Calculated properties

r2SCAN+U predicts that Ca2BiNiO6 in P2_1/m has a K_0 of 130 GPa.
DFT (r2SCAN) predicts that ScTiTaO6 in P4_2nm has a K_0 of 209 GPa.
DFT (r2SCAN) predicts that HoRu3B2 in P6/mmm has a K_0 of 240 GPa.
DFT (r2SCAN) gives ScAg2In4 in P4/mmm a K_0 of 70 GPa.
r2SCAN+U predicts that bonshtedtite (Na3Fe(CO3)(PO4)) has a K_0 of 72 GPa.
r2SCAN+U gives Ni5O8 in Imm2 a K_0 of 151 GPa.
DFT (r2SCAN) gives BaPt5 in P6/mmm a K_0 of 165 GPa.
r2SCAN+U gives Sr7Mn4O15 in P21/c a K_0 of 117 GPa.
DFT (r2SCAN) gives Sr2Au2AsP in P-6m2 a K_0 of 67 GPa.
r2SCAN+rVV10 gives C8H10FN3O5 in P2_1 a K_0 of 18 GPa.
r2SCAN+rVV10 predicts that SrIn2S4 in Cccm has a K_0 of 39 GPa.
DFT (r2SCAN) predicts that SrGa2Sn2 in I4/mmm has a K_0 of 50 GPa.